| compound | symmetry | case | theory | remark | γ$_{surf}$ [J/m²] |
|---|---|---|---|---|---|
| VPtB | Cmcm | (001) surface, 5.8 Å film | HSE06 | doubtful: it includes the strain energy of another functional's geometry | 2.89 |